First-principles data

Formula  Space group  Case  Theory  Remark  Result  measured
Ga4PAs2Sb  I-42m, #121  in the Al4PAs2Sb lattice  HSE  -  theoretical band gap 1.22 eV  -
Pb2GeSi2  R-3m, #166  -  r²SCAN  -  volume 28.1 Å³/atom  -
Sc2C  Fd-3m  -  GGA-PBEsol  -  volume 17.2 Å³/atom  -
calcium metagermanate  Cmcm, #63  -  r²SCANh  -  theoretical band gap 4.37 eV  -
MgSc2C2  P-3m1, #164  -  revTPSS  -  density of states within about 0.2 eV of the Fermi level 0.056 states/eV per atom  -
Fr2Mn2BrCl5  Amm2, #38  -  r²SCAN  not the ground state; doubtful  hole mass (harmonic mean over directions) 1.865 m_e  -
HgBe4S5  I-4m2  -  PBE0  -  theoretical band gap 3.86 eV  -
yttrium oxyfluoride  P2_1/c, #14  -  r²SCAN  -  density 4.837 g/cm³; mean distance to the nearest neighbour 2.251 Å; lattice constant a 5.607 Å; lattice constant b 5.501 Å; lattice constant c 5.596 Å; β of the conventional cell 99.71 °  YOF (rhombohedral, R-3m): density 5.23 g/cm³ (powder, X-ray density, X-ray diffraction)